* ZnV2O6 (zinc metavanadate) in No. 60, at 300 K: r²SCAN lattice thermal conductivity within one 100 nm grain (a) 2.3 W/(m K), lattice thermal conductivity within one 100 nm grain (b) 2.0 W/(m K), lattice thermal conductivity within one 100 nm grain (c) 3.8 W/(m K)
* Sr3HoRhO6 in No. 167: r²SCAN (remark: without LO-TO splitting) top optical phonon 585 cm⁻¹